Simulation summary

Within r2SCAN+rVV10, K5SbH3I [Pmc2_1, orthorhombic] is found to have a formation energy of -0.64 eV per atom.

Within r²SCAN, the (111) facet of La2CoCuGe2N2 [P-4m2, tetragonal] (remark: on (111), with the saddle 0.15 eV below the gas) is found to have a barrier to splitting gaseous NH3 in r2SCAN of 0.00 eV.

Within r²SCAN, La6Cu5Sb8 [P2221] is found to have a density of 7.34 g/cm³, an energy above competing phases of 16 meV/atom, a cohesive energy of 4.32 eV/atom and a states at Fermi level of 0.30 per eV per atom.

CsTi24Ta6Ga9C18O6 [P-62m, hexagonal] was studied in r²SCAN, where its volume equals 13.2 Å³ per atom.

AgZnBeAlTe4 [P222, orthorhombic] was studied in r2SCAN+rVV10, where its calculated band gap equals 1.38 eV.

Within r²SCAN, Sc3HfN4 [Cmmm, orthorhombic] is found to have a density of 6.73 g/cm³, an energy above competing phases of -4 meV/atom, a cohesive energy of 6.88 eV/atom and a states at Fermi level of 0.15 per eV per atom.

The (102) facet of (CO2)2(SO3) [P2_1, monoclinic] was studied in r2SCAN+rVV10, where its surface energy equals 0.15 J/m².

Ti4Ta2O13 [P2/m, monoclinic] was studied in r²SCAN, where its formation energy equals -3.22 eV per atom.

Na2LaO(PO4) [Pna2_1, orthorhombic] was studied in GGA-PBEsol, where its calculated band gap equals 3.87 eV.

CsHf4ON5 [R-3m] was studied in r2SCAN+rVV10, where its bulk modulus equals 98 GPa.

YWB4 [Pbam, orthorhombic] was studied in HSEsol, where its formation energy equals -0.67 eV per atom.

KGe3P3 [C2/m, monoclinic] was studied in r2SCAN+rVV10, where its volume equals 23.5 Å³ per atom.

Within r²SCAN, Cs2Ba4CuZn4Ge4Si25 [I-4] is found to have a volume of 21.7 Å³ per atom.

Within r2SCAN+rVV10, PbSn(PO4)2 [P2_1/c, monoclinic] is found to have a shear modulus of 43 GPa and a Young's modulus of 107 GPa.

Within r²SCAN, the (100) surface of H-LaBO3 [P21/m] is found to have a surface energy of 0.78 J/m².

MgCdSe2 [P-4m2, tetragonal] was studied in HSE06+D3, where its net magnetic moment equals 0.00 μB per atom.

RbBa4O4 [P4/nmm, tetragonal] was studied in r²SCAN, where its shear modulus equals 13 GPa and its Young's modulus equals 33 GPa.

Within r²SCAN, Mg4Ag11Be [I4/mmm, tetragonal] is found to have a bulk modulus of 89 GPa.

Within derived from HSE06, and from the study of self-trapping (r2SCAN, with the carrier's self-interaction removed), with any spin-orbit correction, Na2Sn2W3O12 [I213] is found to have a calculated band gap, with any spin-orbit shift, less the depth of the self-trapped electron's level of 1.36 eV.

Within r²SCAN, Y3Bi2O [P4/nmm] is found to have a density of 7.60 g/cm³, an energy above competing phases of 31 meV/atom, a cohesive energy of 5.09 eV/atom and a states at Fermi level of 0.25 per eV per atom.

Experimentally, BeS (F-43m) has a band gap of 5.5 eV. beryllium sulfide (BeS) [Pnma, orthorhombic] was studied in HSE, where its calculated band gap equals 4.73 eV.

As measured, B2O3 (amorphous) has a density of 1.84 g/cm³ (commercial glass, from specific gravity). As measured, B2O3 (phase not stated) has a cohesive energy of 3145.7 kJ/mol (298 K, enthalpy of atomisation at 298.15 K). Within r²SCAN, B2O3 [C2/c] is found to have a density of 2.32 g/cm³, an energy above competing phases of 32 meV/atom and a cohesive energy of 6.69 eV/atom.

Within HSE, Mg10Ni3O16 [C2/m, monoclinic] (NM calculation) is found to have a formation energy of -2.19 eV per atom.

The (013) facet of orthorhombic dimanganese boride was studied in r²SCAN, where its surface energy equals 2.61 J/m².

In2Ta3S6 [R32, rhombohedral] was studied in r2SCAN+rVV10, where its volume equals 21.4 Å³ per atom.

MnNiGa2 [C2/m, monoclinic] was studied in r²SCAN, where its formation energy equals -0.26 eV per atom.

Within r²SCAN, Pd6B [Fddd] is found to have a shear modulus of 44 GPa and a Young's modulus of 121 GPa.

Within GGA-PBEsol, the (011) surface of Ti2GaAl4Ge [Cmmm] is found to have a surface energy of 1.52 J/m².

Within r²SCAN, RbNaCu2Te2 [P-3m1, trigonal] is found to have a calculated least direct gap of 1.01 eV.

Within r²SCAN, Al15CrN16 [P3m1] is found to have a volume of 10.5 Å³ per atom.

The (001) facet of Cu2CdGeTeS3 [Cm, monoclinic] was studied in r²SCAN (remark: may be polar), where its surface energy equals 0.80 J/m².

Al2Si2O7 [C2/c, monoclinic] was studied in DD-RSH-CAM, where its calculated band gap equals 9.69 eV.